DFT results

Q: What does optPBE-vdW give for a Mg2Pb3S4Se(11-20) slab in R-3m, No. 166 (t_film = 8.0 Å) (remark: doubtful: the cells may differ in a second way, such as a distortion that only some of them made, so their differences needn't come from the stated change)?
A: The electron affinity χ is 3.4 eV.

Task: estimate the r2SCAN+SOC result for an AgGaSc2(110) slab in P4/mmm, No. 123 (t_film = 7.0 Å).
Answer: WF 3.7 eV

Task: estimate the HSE12s result for AlCo2Zr in Pm-3m, No. 221.
Answer: DOS near E_F (about ±0.4 eV) 0.338 states/eV per atom, spin polarisation in the vicinity of the Fermi level 7.35 % and max. atomic spin moment m_s 1.866 μB

Task: estimate the HSE03 result for an Al3CuNi2(110) slab in P4/mmm, No. 123 (t_film = 8.2 Å).
Answer: WF 4.8 eV